Within PBEsol, Al substituting for Sn in ZnSnO3 (space group R32) (1 in 8) (remark: doubtful: the moment doesn't fit the electron count, so bands are partly filled on this k-mesh) is found to have a total magnetization of the cell of 0.856 Bohr magnetons and a maximum local spin moment of 0.090 Bohr magnetons.